Simulation summary

Cs2PO3F in No. 62 | r²SCAN | formation energy -2.64 eV per atom
GaInAlN3 in No. 12 | MACE-MPA-0 (machine-learned potential) | formation energy -0.26 eV per atom
SnSi2 in No. 44 | DFT-LDA (remark: doubtful: it includes the strain energy of another functional's geometry) | formation energy 0.12 eV per atom
TiMoS4 in No. 187 | PBE+D3(BJ) | formation energy -1.12 eV per atom
NaLiTaNbO6 in R3 | GGA-PBEsol (remark: doubtful: it includes the strain energy of another functional's geometry) | formation energy -2.64 eV per atom
TiSnSe4O12 in No. 2 | GGA-PBEsol | formation energy -1.37 eV per atom
Ba3SrH6N2Se12 in No. 174 | SCAN (remark: doubtful: it includes the strain energy of another functional's geometry) | formation energy -0.60 eV per atom
CuAgBr2 in No. 160 | PET-OMat-S (machine-learned potential) | formation energy -0.39 eV per atom
1T-TaS2 in P-3m1, sheet, 1 layer | GGA-PBE (remark: doubtful: it includes the strain energy of another functional's geometry) | formation energy -1.04 eV per atom
In8AsP3Sb4 in No. 156 | PBE+D3(BJ) (remark: doubtful: it includes the strain energy of another functional's geometry) | formation energy -0.07 eV per atom
Ba2ZnCdO2Se2 in No. 6 | r²SCAN | formation energy -1.79 eV per atom
Sn2GeSeTe2 in No. 156 | r²SCAN (remark: doubtful: it includes the strain energy of another functional's geometry) | formation energy -0.22 eV per atom